Calculated properties

Ti6GaAs2 (P-62m, #189) by DFT-r2SCAN -> position of the reflectivity dip 530 nm, reflectance at the dip 40 %
YSc2In (P4/mmm, #123) by DFT-r2SCAN -> position of the reflectivity dip 430 nm, reflectance at the dip 36 %
YSc2Ru (Immm, #71) by DFT-r2SCAN -> position of the reflectivity dip 600 nm, reflectance at the dip 45 %
hexagonal Mg2Ni by DFT-r2SCAN -> position of the reflectivity dip 630 nm, reflectance at the dip 54 %
Ag5Zn8 (I-43m) by DFT-r2SCAN -> position of the reflectivity dip 620 nm, reflectance at the dip 71 %
ZrCu3 (Pmmn) by DFT-r2SCAN -> position of the reflectivity dip 530 nm, reflectance at the dip 48 %
YCoGa3Ge (I4mm, #107) by DFT-r2SCAN -> position of the reflectivity dip 480 nm, reflectance at the dip 51 %
Ca2RhSb2 (C2/m, #12) by r2SCAN+rVV10 -> position of the reflectivity dip 660 nm, reflectance at the dip 38 %